Simulation summary

Compound	Symmetry	Functional	PBEsol saturation magnetization μ_0M_s [T]
Mn<sub>2</sub>SnBi	Pnma	PBEsol	0.87